formula & case & functional & weight of Cu-centered 4s orbitals in the rearranged anion's excess-electron orbital [%] & weight of O-centered 2p orbitals in the rearranged anion's excess-electron orbital [%] & added-electron MO fraction not in occupied free-atom subshells, rearranged anion [%] & excess-electron orbital RMS radius, rearranged anion [Å] \\
\hline
gaseous Cu(O2CH) & name: (formato)copper & ωB97M-V//ωB97X-D3(BJ) & 74 & 6 & 14 & 2.1 \\